{"formula": "InZr2C MAX phase", "sg": "P63/mmc, no. 194", "case": "Al_{In}, 1 out of 8", "xc": "PBEsol", "a [Å]": 3.326, "lattice parameter c [Å]": 14.88, "mean dopant–neighbour distance over the 12 closest atoms [Å]": 3.222, "relative variation of the volume per atom [%]": -0.601}
{"formula": "Al3Ga3NP5", "sg": "Cm, no. 8", "xc": "PBE", "a [Å]": 14.01, "lattice parameter b [Å]": 3.787, "lattice parameter c [Å]": 8.995}